amorphous InGaZnO_x (In/Ga/Zn molar ratio 5/1/3), In atom (bonded to 5 O at 2.06 to 2.49 Å), undefected host, quenched structure no. 6; LAK on r2SCAN geometries (remark: such values missed their lab check, which had only other elements; a learned potential made the glass); ¹¹⁵In quadrupolar coupling constant C_Q: -147 MHz